Calculated properties

Sr7In3O2 (P2/m, monoclinic), Bi incorporated on the In sublattice (next to 2 In and 10 Sr), site fraction 1/6 | vdW-DF (remark: doubtful: it includes the strain energy of another functional's geometry) | substitution energy E_sub -0.8 eV
Ni4Cu3Al (Pmm2, orthorhombic), Sn incorporated on the Al sublattice, site fraction 1/4 | r²SCAN | lattice constant a 2.592 Å | cell length b 8.110 Å | c 4.320 Å | mean distance between the dopant and its 12 nearest neighbours 2.574 Å | volume change per atom 2.153 %
FeIr2 (P-3m1, trigonal), (11-20) surface, 6.7 Å thick film | MGGAC | magnetization M 1.3 μB/atom
Ag3CuAl3 (I4mm), (110) surface, 4.2 Å film | HISS | work function φ 4.2 eV
Ba3LaO4 (C2/m), neutral O vacancy (next to 5 Ba and 1 La), 32-atom cell, from the pure elements | MACE-MPA-0 (machine-learned potential) | formation energy E_f 6.5 eV
Y5RuCu4 (P4/mmm, tetragonal) | r²SCAN | lattice constant a 3.450 Å | c 17.25 Å | theoretical density 6.468 g/cm³ | mean nearest-neighbour (NN) spacing 2.975 Å | min. internuclear distance 2.943 Å
Mg2YAg (F-43m, cubic) | r2SCAN+SOC | D(E) averaged from about 0.4 eV below to about 0.4 eV above EF 0.543 states/eV per atom
CdSnAs2 (P-4m2), Bi substituting for As, 1 in 16 | r²SCAN | lattice constant a 4.301 Å | c 6.253 Å | mean distance between the dopant and its 4 nearest neighbours 2.879 Å | volume change per atom 1.919 %
Pb3Sn2S2Se3 (R3m), (11-20) surface, 8.4 Å film | r²SCAN (remark: doubtful: the cells may differ in a second way, such as a distortion that only some of them made, so their differences needn't come from the stated change) | γ_surf 0.2 J/m²
Rb2Sb2SSe3 (P1), As substituting for Se (site 1 of 3), 1 in 12 | MS-B86bl (remark: doubtful: it includes the strain energy of another functional's geometry) | substitution energy E_sub 1.7 eV
SrZn2AlSi (I4mm, tetragonal) | PBEsol | E_form -0.3 eV per atom
Zr4AuN3 (P6_3/mmc, hexagonal), neutral Zr vacancy (6-fold site), 48-atom supercell | r²SCAN | D(E) averaged from about 0.4 eV below to about 0.4 eV above EF 0.411 states/eV per atom